First-principles data

According to LDA, a 2D slab of ordered Sb<sub>2</sub>S<sub>1.5</sub>Se<sub>1.5</sub> [No. 31] (1 layer) has a directionally averaged hole effective mass (harmonic mean) of 0.363 m0.
At the r²SCAN level, SnSiO4 [C2] (remark: doubtful) shows a directionally averaged hole effective mass (harmonic mean) of 1.874 m0.